According to r2SCAN + Boltzmann transport with a constant relaxation time, TaS3 [C2/m] (r2SCAN structure, axes b < c < a) (remark: this method missed its lab check on Hall coefficients for a constant mean free path; without dispersion, so weakly bound layers or chains may lie too far apart; the mean Hall coefficient's sign depends on the scattering that is assumed; may not be converged; so anisotropic that a polycrystal's value can lie far from the mean; numerically unsure, as it hardly conducts in one direction) has an orientation-averaged normal Hall coefficient at 295 K (low field, negative for n-type conduction) of -2.25 ×10⁻¹⁰ m³/C.

At the G0W0@ωB97X-D3(BJ)//ωB97X-D3(BJ) level, gaseous SeH(iPr) (name: hydrido(isopropyl)selenium) shows a BE of occupied level 1 (levels counted from the highest, degeneracies grouped) of 8.7 eV, a BE of occupied level 2 (levels counted from the highest, degeneracies grouped) of 10.9 eV, a BE of occupied level 3 (levels counted from the highest, degeneracies grouped) of 12.4 eV, a BE of occupied level 4 (levels counted from the highest, degeneracies grouped) of 12.8 eV, a BE of occupied level 5 (levels counted from the highest, degeneracies grouped) of 13.0 eV and a BE of occupied level 6 (levels counted from the highest, degeneracies grouped) of 14.1 eV.

According to HSE06 hybrid DFT, a tungsten interstitial in 2H-MoS2 (remark: a lower state may be missing; spin-orbit coupling matters here, and is left out; less sure for a partly filled d or f shell; a charge may not be stable; this method missed its lab check) has a double donor level (2+/+) below Ec of 0.57 eV, a donor level (+/0) below Ec of 0.37 eV and an acceptor level (0/-) below Ec of 0.16 eV.

At the ωB97M-V/SMD//B3LYP-D4 level, the Ge–H bond of the SiGe model cluster GeH2(SiH3)–H oxidized by aqueous H2O2 in the presence of NH3 (3 additional explicit water molecules, 1 M preassociated etchant, single-step oxidation) (remark: this method missed its lab check; probably too high, as this functional overestimates saddles with a long O-O bond) shows a TS free energy vs. isolated reactants (Ge-O and H-O made, Ge-H and O-O broken, with H transfer) at 25 °C of 159.9 kJ/mol.

At the r2SCAN meta-GGA level, N on O's site next to Y on Al's site in α-Al2O3 [R-3c] (in its lowest form at each charge) (remark: the supercell may bias an open shell's anisotropy; not checked against measurements) shows a P_min (q = 0), lowest principal value of the elastic dipole tensor Pij (P > 0 for expansion) of 17.4 eV, a P2 (q = 0), elastic dipole tensor eigenvalue with P1 ≤ P2 ≤ P3 (positive for expansion) of 28.4 eV and a largest eigenvalue of the defect force-dipole tensor at charge 0 (positive when the defect expands the lattice) of 28.9 eV.

At the GGA-PBEsol level, Mg at the Σ19 (331)[1-10] symmetric tilt grain boundary in fcc Cu (one solute atom per 1.11 nm²) (remark: only its sign in r2SCAN was checked against measurements) shows an effect of solute on work of separation, per solute atom, Rice-Wang (positive = cohesion-enhancing, negative = embrittling), ground-state solute site on either fracture surface of -0.46 eV.

According to HSE06 on r2SCAN geometries, Pd substituting for Si at an undissociated 60° dislocation in Si [Fd-3m, no. 227] (Burgers vector 1/2⟨110⟩, line along ⟨110⟩, glide plane (111), core structure: glide set, with a 5/7 ring and its core atoms paired along the line, one defect per 15.4 Å of line) (remark: not checked against measurements) has an equilibrium charge state q at the dislocation core for EF = E_VBM + Eg/2 of 0.00 e, a thermodynamically stable defect charge state in bulk, midgap Fermi level of 0.00 e, a charge transition level ε(+2/+1) in the bulk, relative to the VBM of 0.07 eV, a charge transition level ε(+1/0) in the bulk, relative to the VBM of 0.36 eV and a charge transition level ε(0/-1) in the bulk, relative to the VBM of 0.87 eV.

At the G0W0@ωB97X-D3(BJ)//ωB97X-D3(BJ) level, gaseous TaO(OH)(OtBu)2 (name: bis(tert-butoxo)(hydroxo)oxotantalum) (remark: not checked against measurements) shows a BE of occupied level 19 (levels counted from the highest, degeneracies grouped) of 26.1 eV and a BE of occupied level 20 (levels counted from the highest, degeneracies grouped) of 30.4 eV.